Computed values

Task: estimate the PBEsol result for tetragonal LaFeSiH (space group No. 129).
Answer: K$_0$ 93 GPa